DFT results

r2SCAN on HSE06 geometries gives Sn on the La site (Sn_La) in hexagonal La2O3 (space group P-3m1, No. 164) (charge -2, spin 1/2, about C1 symmetry, nucleus: La with 7 O at 2.32 to 2.81 Å, 4.03 Å from the atom with the most spin, mean of 2 alike) (remark: this charge is never the stable one; the isotropic part lacks core polarization) an isotropic ¹³⁹La hyperfine coupling a of 19.2 MHz and an axial ¹³⁹La hyperfine coupling b (A∥ = a + 2b) of 2.39 MHz.